Computed values

Calculations on N substituting for S (NS) in Cu2S2SeSi in Imm2, #44 with DD-RSH-CAM yield a transition level above valence band (0/-1) of 0.92 eV and a transition level below conduction band (0/-1) of 0.75 eV.
With HSE06 hybrid DFT, we obtain for Li substituting for Ca (LiCa) in Ca3AlN3 (calcium aluminum nitride) in P21/c, #14 (on the 4e position, fractional coordinates 0.35, 0.72, 0.8) (remark: further charges may be stable) a transition level above valence band (+1/0) of 0.07 eV, a transition level below conduction band (+1/0) of 3.57 eV, a transition level above valence band (0/-1) of 0.51 eV and a transition level below conduction band (0/-1) of 3.13 eV.
Calculations on La on Sr's site in Sr4CaO5 in I4/m with DD-RSH-CAM (remark: further charges may be stable) yield a transition level above valence band (+1/0) of 6.50 eV and a transition level below conduction band (+1/0) of 0.02 eV.
Calculations on a Hf interstitial (Hf_{i}) in α-NaFeO2-type HfN2Sr in R-3m, #166 with DD-RSH-CAM (remark: further charges may be stable) yield a transition level above valence band (+4/+3) of 1.26 eV, a transition level below conduction band (+4/+3) of 0.02 eV, a transition level above valence band (+3/+2) of 1.27 eV, a transition level below conduction band (+3/+2) of 0.00 eV, a transition level above valence band (+2/+1) of 1.27 eV and a transition level below conduction band (+2/+1) of 0.00 eV.
With r2SCAN+rVV10 with HSE06 band edges, we obtain for an In-site vacancy (VIn) in ClInS4Sb2 in C2/m, #12 (remark: further charges may be stable) a transition level above valence band (+3/+2) of 0.25 eV, a transition level below conduction band (+3/+2) of 1.95 eV, a transition level above valence band (+2/+1) of 0.70 eV, a transition level below conduction band (+2/+1) of 1.49 eV, a transition level above valence band (+1/-3) of 1.02 eV and a transition level below conduction band (+1/-3) of 1.18 eV.
With HSE06 hybrid DFT, we obtain for N on O's site in MgCoBO4 in Pnma (site 4c at 0.42 0.25 0.25) a transition level above valence band (0/-1) of 2.43 eV and a transition level below conduction band (0/-1) of 1.97 eV.
With HSE06 hybrid DFT, we obtain for a complex of Si substituting for Y and Al substituting for Y (SiY–AlY) in bixbyite O3Y2 a transition level above valence band (+2/+1) of 1.00 eV, a transition level below conduction band (+2/+1) of 4.65 eV, a transition level above valence band (+1/-1) of 4.77 eV and a transition level below conduction band (+1/-1) of 0.89 eV.
Calculations on a complex of a N-site vacancy and Zn substituting for Al (VN–ZnAl) in wurtzite AlN in P63mc, #186 with HSE06 hybrid DFT yield a transition level above valence band (-1/-2) of 5.45 eV and a transition level below conduction band (-1/-2) of 0.15 eV.